First-principles data

Within rev-vdW-DF2, the reaction 2 Rh(C2H4)2Cp(g) + 9 AlH3(N(CH3)3)(g) → Rh2Al9(s) + 2 CpH(g) + 9 N(CH3)3(g) + 4 C2H4(g) + 25/2 H2(g) (remark: this method missed its lab check, putting depositions too far uphill) is found to have a ΔE$_{elec}$ of reaction of -4.71 eV, a Gibbs reaction energy at 200 °C, all gases at 1 bar each of -15.23 eV, a Gibbs reaction energy at 300 °C, all gases at 1 bar each of -17.29 eV and a Gibbs reaction energy at 400 °C, all gases at 1 bar each of -19.35 eV.
the reaction Mo(s) + O2(g) → MoO2(s) was studied in r²SCAN+rVV10//rev-vdW-DF2 (remark: not checked against measurements), where its ΔE$_{elec}$ of reaction equals -6.48 eV, its Gibbs reaction energy at 200 °C, all gases at 1 bar each equals -5.53 eV, its Gibbs reaction energy at 300 °C, all gases at 1 bar each equals -5.34 eV and its Gibbs reaction energy at 400 °C, all gases at 1 bar each equals -5.15 eV.
Within RPBE//rev-vdW-DF2, the reaction Mo((CH3)3CN)2(N(CH3)2)2(g) + 2 SiH2I2(g) → MoSi2(s) + (CH3)3CNH2(g) + CH3C(CH2)CH3(g) + 2 CH3NCH2(g) + 1/2 H2(g) + 1/2 N2(g) + 4 HI(g) (remark: this method missed its lab check, putting depositions too far uphill) is found to have a ΔE$_{elec}$ of reaction of 2.51 eV, a Gibbs reaction energy at 200 °C, all gases at 1 bar each of -1.94 eV, a Gibbs reaction energy at 300 °C, all gases at 1 bar each of -2.76 eV and a Gibbs reaction energy at 400 °C, all gases at 1 bar each of -3.58 eV.
Within RPBE//rev-vdW-DF2, the reaction Rh(MeCp)(chd)(g) + 6 N2H4(g) → Rh(s) + 12 HCN(g) + 27/2 H2(g) (chd: 1,3-cyclohexadiene) (remark: this method missed its lab check, putting depositions too far uphill) is found to have a ΔE$_{elec}$ of reaction of 11.74 eV, a Gibbs reaction energy at 200 °C, all gases at 1 bar each of -4.50 eV, a Gibbs reaction energy at 300 °C, all gases at 1 bar each of -7.11 eV and a Gibbs reaction energy at 400 °C, all gases at 1 bar each of -9.75 eV.
the reaction Ru(C6H6)(tmm)(g) + 4 O2(g) → Ru(s) + C6H6(g) + 4 CO2(g) + 3 H2(g) (tmm: trimethylenemethane) was studied in rev-vdW-DF2 (remark: this method missed its lab check, putting depositions too far uphill), where its ΔE$_{elec}$ of reaction equals -17.36 eV, its Gibbs reaction energy at 200 °C, all gases at 1 bar each equals -19.43 eV, its Gibbs reaction energy at 300 °C, all gases at 1 bar each equals -19.77 eV and its Gibbs reaction energy at 400 °C, all gases at 1 bar each equals -20.13 eV.
the reaction Mo(CH2CHCH2)4(g) + 12 HCOOH(g) → Mo(s) + 24 CO(g) + 22 H2(g) was studied in r²SCAN+rVV10//rev-vdW-DF2 (remark: this method missed its lab check, putting depositions too far uphill), where its ΔE$_{elec}$ of reaction equals 31.81 eV, its Gibbs reaction energy at 200 °C, all gases at 1 bar each equals 4.35 eV, its Gibbs reaction energy at 300 °C, all gases at 1 bar each equals -0.22 eV and its Gibbs reaction energy at 400 °C, all gases at 1 bar each equals -4.81 eV.
the reaction 10/13 Al3Ta(s) + Ta(CH3)3Cl2(g) → 0.4103 Al4C3(s) + 2/3 AlCl3(s) + 23/13 TaC(s) + 9/2 H2(g) was studied in r²SCAN+rVV10//rev-vdW-DF2 (remark: this method missed its lab check, putting depositions too far uphill), where its ΔE$_{elec}$ of reaction equals -2.38 eV, its Gibbs reaction energy at 200 °C, all gases at 1 bar each equals -4.56 eV, its Gibbs reaction energy at 300 °C, all gases at 1 bar each equals -4.84 eV and its Gibbs reaction energy at 400 °C, all gases at 1 bar each equals -5.14 eV.
Within optB88-vdW//rev-vdW-DF2, the reaction 2 Ru(dmbd)(CO)3(g) + 6 SiH3Cl(g) → Ru2Si3(s) + 3 SiCl2(g) + 6 C2H2(g) + 6 CO(g) + 13 H2(g) (dmbd: 2,3-dimethylbutadiene) (remark: this method missed its lab check, putting depositions too far uphill) is found to have a ΔE$_{elec}$ of reaction of 21.49 eV, a Gibbs reaction energy at 200 °C, all gases at 1 bar each of 6.37 eV, a Gibbs reaction energy at 300 °C, all gases at 1 bar each of 3.67 eV and a Gibbs reaction energy at 400 °C, all gases at 1 bar each of 0.95 eV.
the reaction Rh(CH2CHCH2)3(g) + AlCl3(g) + 3 H2(g) → RhAl(s) + 3 CH3CHCH2(g) + 3 HCl(g) was studied in RPBE//rev-vdW-DF2 (remark: this method missed its lab check, putting depositions too far uphill), where its ΔE$_{elec}$ of reaction equals -1.62 eV, its Gibbs reaction energy at 200 °C, all gases at 1 bar each equals -2.55 eV, its Gibbs reaction energy at 300 °C, all gases at 1 bar each equals -2.80 eV and its Gibbs reaction energy at 400 °C, all gases at 1 bar each equals -3.03 eV.
the reaction Ru(Me-amd)2(CO)2(g) + SiH4(g) → RuSi(s) + 2 CH3NCCH2(g) + 2 HCN(g) + 2 CO(g) + 5 H2(g) (Me-amd: N,N'-dimethylacetamidinate) was studied in r²SCAN+rVV10//rev-vdW-DF2 (remark: this method missed its lab check, putting depositions too far uphill), where its ΔE$_{elec}$ of reaction equals 8.27 eV, its Gibbs reaction energy at 200 °C, all gases at 1 bar each equals 1.11 eV, its Gibbs reaction energy at 300 °C, all gases at 1 bar each equals -0.14 eV and its Gibbs reaction energy at 400 °C, all gases at 1 bar each equals -1.40 eV.
Within RPBE//rev-vdW-DF2, the reaction Ti(N(CH3)2)4(g) + 2 SiH4(g) → TiSi2(s) + 4 CH3NCH2(g) + 6 H2(g) (remark: this method missed its lab check, putting depositions too far uphill) is found to have a ΔE$_{elec}$ of reaction of 3.98 eV, a Gibbs reaction energy at 200 °C, all gases at 1 bar each of -1.11 eV, a Gibbs reaction energy at 300 °C, all gases at 1 bar each of -2.00 eV and a Gibbs reaction energy at 400 °C, all gases at 1 bar each of -2.91 eV.
the reaction 2 RuCl4(g) + 7 [Al(CH3)2Cl]2(g) → Ru2Al3(s) + 11 Al(CH3)Cl2(g) + 17 CH3(g) was studied in optB88-vdW//rev-vdW-DF2 (remark: this method missed its lab check, putting depositions too far uphill), where its ΔE$_{elec}$ of reaction equals 25.01 eV, its Gibbs reaction energy at 200 °C, all gases at 1 bar each equals 9.45 eV, its Gibbs reaction energy at 300 °C, all gases at 1 bar each equals 6.63 eV and its Gibbs reaction energy at 400 °C, all gases at 1 bar each equals 3.83 eV.